* lanthanum sesquisulfide (space group C2/m, no. 12), (010) surface plane, 6.3 Å thick layer: HSE06 hybrid DFT ionization energy 5.42 eV
* ScBi2S4Cl (space group C2/m), (010) surface, 5.9 Å film: r2SCAN meta-GGA ionization energy 5.77 eV
* HgZnSeTe (space group Pmn21), (100) surface, 8.5 Å film: DFT-LDA ionization energy 5.30 eV
* cesium sodium iron chloride double perovskite, (110) surface plane, 10.9 Å thick layer: DFT (PBEsol) ionization energy 5.89 eV
* In2AlAs2Sb (space group Cm), (010) surface, 10.8 Å film: r2SCAN meta-GGA ionization energy 5.08 eV
* CoAsS (space group Pca21), (010) surface, 5.5 Å film: DFT-LDA ionization energy 4.86 eV
* palladium selenite, Pd(Se)^0 defect in a sheet, 40-atom simulation cell: MS-PBEl (remark: doubtful) ionization energy 5.03 eV
* CoMg2Br6 (space group P-31m, no. 162), ultrathin sheet, 2-layer stack: BEEF-vdW ionization energy 6.67 eV
* Tl2RbF7 (space group Cmmm, no. 65), (100) surface plane, 6.9 Å thick layer: DFT (PBEsol) ionization energy 8.60 eV
* vanadium dioxide (space group P-1, no. 2), (100) surface plane, 4.6 Å thick layer: HSE06 hybrid DFT ionization energy 6.39 eV
* Zn6Se5Te (space group P31m, no. 157), (10-10) surface plane, 12.1 Å thick layer: OFR2 ionization energy 5.63 eV
* ordered Sn0.8Ge0.2Te (space group I4, no. 79), (110) surface plane, 13.9 Å thick layer: r2SCAN+SOC ionization energy 4.51 eV
* As2O3 (space group C2), sheet, 2 layers: HSE12s ionization energy 6.78 eV
* InSnAuSe3 (space group Cmcm, no. 63), (010) surface plane, 13.9 Å thick layer: DFT-LDA ionization energy 5.02 eV
* ordered In0.6Al0.4Sb (space group I-4m2, no. 119), (100) surface plane, 9.0 Å thick layer: HSE12s ionization energy 5.02 eV
* YAlO3 (space group Pnma), (001) surface, 7.7 Å film: HSE12 ionization energy 7.59 eV